Simulation summary

- H_i defect in amorphous In-Zn oxide, cation ratio In:Zn = 1:2, 156-atom sample no. 7, Fermi level at the conduction band minimum, against ½H2: HSE (remark: a learned potential made the glass; not checked against measurements; includes a lasting rearrangement of the glass) E_form at the most stable site (OH beside 2 trapped e⁻, q = -1) 0.08 eV
- wurtzite AlN with Y on 8.33% of the cation sites, (0001) film at -3% biaxial strain, one quasi-random Al44Y4N48 cell, single domain: r²SCAN (remark: the same calculation in r2SCAN+rVV10 missed its lab check) effective d33 of a film clamped by its substrate, along the film normal 2.74 pm/V
- breaking of the silicon–silicon bond in SiH3-SiH3 (a molecular model of silicon) by the H2F3⁻ ion in water, 3 further explicit waters, etchant at 1 mol/L, associative path: LC-ωPBE-D3(BJ)/SMD//B3LYP-D4 (remark: this method missed its lab check) Gibbs energy change ΔG for forming the prereaction complex from the separated reactants at 25 °C 27.9 kJ/mol, Gibbs free energy of the first transition state (Si-F bond formation and 2 H transfers) relative to the separated reactants at 25 °C 80.2 kJ/mol, ΔG of the adduct intermediate with respect to the separate reactants at 25 °C 71.4 kJ/mol, Gibbs free energy of TS2 (Si–Si cleavage with 2 H transfers) relative to the separated reactants at 25 °C 107.3 kJ/mol, relative Gibbs energy of the post-reaction complex (25 °C, separated reactants as zero) -55.9 kJ/mol
- (10-10) face of GaN with no preadsorbed species, etch step PF3(g) → F (on 1 Ga) + PF2 (on 1 Ga and 1 N) (PF3 breaking its P-F bond), 0.99 nm² cell: r²SCAN+rVV10 (remark: the saddle covers only a later part of the step) zero-point energy difference, transition state minus isolated reactants 0.04 eV